Calculated properties

r2SCAN shifted to the HSE06 gap predicts that Cm2H4Se (R-3m) has a computed blueshift of the absorption onset from the bandgap of 0.12 eV, an absorption threshold for vertical transitions at α = 10 μm⁻¹ of 2.28 eV, an optical absorption coefficient for vertical transitions at a wavelength of 589 nm of 0.00 per μm and an ideal PCE at 0.5 μm absorber thickness (direct transitions only) of 16.6 %. DFT-r2SCAN predicts that monoclinic AgSCN has a n(S 3p) per atom summed over filled states of 4.3 and an occupied S 3p band centre relative to the VBM of -3.56 eV. DFT-r2SCAN predicts that Fe2Hf2Si2C (C2/m) has a N(E_F) including spin-orbit coupling of 0.35 per eV per atom and a spin-orbit-corrected cohesive energy E_coh of 6.02 eV atom⁻¹. DFT-r2SCAN gives SnNiScLi (F-43m) an average Bader charge of Li of 0.83 e, an average Bader charge of Sc of 1.42 e, an average Bader charge of Ni of -1.19 e and an average Bader charge of Sn of -1.06 e. DFT-r2SCAN gives Ga4CuIr (I4_1/amd) a DOS at E_F of 0.37 per eV per atom. DFT-r2SCAN gives Nb5Ta (Cmmm) a shear modulus G of 32.1 GPa, an elastic modulus of 90.8 GPa, a Poisson's ratio ν of 0.42, a density ρ of 9.91 g cm⁻³, a hydrostatic bulk modulus of 179 GPa and a universal anisotropy index A^U of 1.4. DFT-r2SCAN predicts that Sc4PS4 (I4/m) has a bulk elastic modulus of 80 GPa. DFT-r2SCAN predicts that Pd3Mg2Sb2 (R3m) has an intensity reflection coefficient at 450 nm of 43 %, an intensity reflection coefficient at 550 nm of 34 %, an intensity reflection coefficient at 633 nm of 25 % and an intensity reflection coefficient at 650 nm of 26 %. r2SCAN+U gives NaCoInF6 (P-31c) an electron effective mass in the ab plane of 0.60 m0 and an electron effective mass m_e* along the c direction of 0.72 m0. DFT-r2SCAN gives RhNiCoV (Pmmm) a width of the hyperbolic region of 0.00 eV and a mean imaginary part of the interband dielectric function from 800 to 2500 nm of 53. DFT-r2SCAN predicts that ordered Ba2Ge0.5Si0.5 (R-3m) has a single-crystal elastic constant C11 of 37.2 GPa, a single-crystal elastic constant C12 of 12.7 GPa, a single-crystal elastic constant C13 of 17.0 GPa, a single-crystal elastic constant C33 of 32.9 GPa, a single-crystal elastic constant C44 of 16.5 GPa and a single-crystal elastic constant C14 of 6.0 GPa. r2SCAN+rVV10 gives NiCoMnS3 (P21/m) a single-crystal elastic constant C11 of 40.5 GPa, a single-crystal elastic constant C12 of 16.0 GPa, a single-crystal elastic constant C13 of 26.1 GPa, a single-crystal elastic constant C22 of 108 GPa, a single-crystal elastic constant C23 of 17.1 GPa and a single-crystal elastic constant C33 of 82.6 GPa. DFT-r2SCAN predicts that AlInBa (C2/m) has a heat of formation of -0.47 eV atom⁻¹. DFT-r2SCAN predicts that ordered Hf0.5Ti1.5BiAs (P3m1) (remark: metallic, and in good metals electrons carry most of the heat) has a ratio of bulk to shear moduli (K/G) of 1.74, a speed of sound (longitudinal) of 4.57 km/s, a transverse acoustic velocity of 2.61 km/s, a mean sound velocity v_m of 2.90 km/s, a Debye temperature θ_D of 315 K and a lower limit of lattice thermal conductivity of 0.73 W/mK. r2SCAN+rVV10 gives ScKI4 (C2/c) a Sc–I nearest-neighbor distance of 2.81 Å and a K–I nearest-neighbor distance of 3.42 Å. r2SCAN+rVV10 predicts that VNb3S8 (R-3m) has a V–S nearest-neighbor distance of 2.42 Å and a Nb–S nearest-neighbor distance of 2.46 Å.